## ordered Mg<sub>0.75</sub>Zn<sub>0.25</sub>Se (I-42m)
PBEsol results
hole mass (harmonic mean over directions): 0.420 m_e
shear modulus (Hill average): 17.28 GPa
Young's modulus (Hill average): 46.61 GPa
elastic constant C11: 64.82 GPa
elastic constant C12: 44.43 GPa

## ordered In<sub>0.6</sub>Al<sub>0.4</sub>P<sub>0.4</sub>Sb<sub>0.6</sub> (R3m)
HSE06 results
remark: doubtful: the gap is so narrow that the bands may be inverted
hole mass (harmonic mean over directions): 0.136 m_e

## MgAl<sub>2</sub>Se<sub>4</sub> (I422)
r²SCAN results
hole mass (harmonic mean over directions): 0.753 m_e

## Rb<sub>2</sub>LaBiTe<sub>3</sub>S (Pm)
LDA results
hole mass (harmonic mean over directions): 0.626 m_e
energy of mixing from Rb2LaBiTe4 and Rb2LaBiS4 in the P2/m structure: 8.964 meV/atom